First-principles data

With RPBE on r²SCAN geometries, we obtain for Ge at an Ta site in a-TaB2 (mean over sites) (remark: not checked against measurements; a learned potential made the glass; some hops end in hardly any well; sites were chosen for an easy hop of the host's atom) a barrier to hop into a neighbouring Ta vacancy of 0.48 eV.